DFT results

compound & symmetry & case & functional & result & measured \\
\hline
SiGe & P3m1 & +3% (0001) biaxial strain & Tersoff (force field) & lowest q = 0 optical phonon frequency ν_opt (minus sign if imaginary) 74.09 1/cm & - \\
Na2SnPbI6 & P4/mmm & at 6 GPa & PET-OMAD-S (machine-learned potential) & lowest q = 0 optical phonon frequency ν_opt (minus sign if imaginary) -67.88 1/cm & - \\
Sb2Te3 & R-3m & - & PBE+D3(BJ) & lowest q = 0 optical phonon frequency ν_opt (minus sign if imaginary) 52.19 1/cm & - \\
Ca3CdO4 & Cmmm & -1% axial strain in the [100] direction & GGA-PBEsol & lowest q = 0 optical phonon frequency ν_opt (minus sign if imaginary) 112.5 1/cm; mean clamped-ion dielectric constant 4.288; mean long-wavelength refractive index 2.071 & - \\
WTiO4 & P-6m2 & - & PBE+D3(BJ) & lowest q = 0 optical phonon frequency ν_opt (minus sign if imaginary) -230.3 1/cm & - \\
2H-AlP & - & -1.2% (11-20) biaxial strain & r²SCAN & lowest q = 0 optical phonon frequency ν_opt (minus sign if imaginary) 108.1 1/cm & - \\
GaIn3Sb4 & Amm2 & - & r²SCAN & lowest q = 0 optical phonon frequency ν_opt (minus sign if imaginary) 33.32 1/cm & - \\
C & - & ultrathin sheet, uniaxial ΔL/L0 = +0.5% along the in-plane direction orthogonal to a shortest lattice vector & AIREBO (force field) & lowest q = 0 optical phonon frequency ν_opt (minus sign if imaginary) 512.6 1/cm & - \\
Ta5Ti2C6Si & R3m & - & SevenNet-l3i5 (machine-learned potential) & lowest q = 0 optical phonon frequency ν_opt (minus sign if imaginary) 49.67 1/cm & - \\
alpha-PbF2 & - & +3.6% (001) biaxial strain & GGA-PBEsol & lowest q = 0 optical phonon frequency ν_opt (minus sign if imaginary) 28.44 1/cm; mean clamped-ion dielectric constant 3.617; mean long-wavelength refractive index 1.902 & unstrained PbF2 (Pnma): refractive index 1.847 (at 589 nm, cation coordination 9, mean if anisotropic); unstrained PbF2 (phase not stated): electronic permittivity 3.08 \\
ScAlSb2 & P4/mmm & - & GGA-PBEsol & lowest q = 0 optical phonon frequency ν_opt (minus sign if imaginary) -76.46 1/cm & - \\
MgAuP & Pnma & - & GGA-PBE & lowest q = 0 optical phonon frequency ν_opt (minus sign if imaginary) -33.40 1/cm & - \\
Li2InAlTe4 & I-4 & - & PET-MAD-S 1.6 (machine-learned potential) & lowest q = 0 optical phonon frequency ν_opt (minus sign if imaginary) 48.88 1/cm & - \\
ScIn2B3N6 & P31m & - & MACE-MPA-0 (machine-learned potential) & lowest q = 0 optical phonon frequency ν_opt (minus sign if imaginary) -166.8 1/cm & - \\
TiTaMo4 & Amm2 & - & EAM (force field) & lowest q = 0 optical phonon frequency ν_opt (minus sign if imaginary) 109.0 1/cm & - \\
ScReC2 & P63/mmc & - & PET-OMat-S (machine-learned potential) & lowest q = 0 optical phonon frequency ν_opt (minus sign if imaginary) 97.42 1/cm & - \\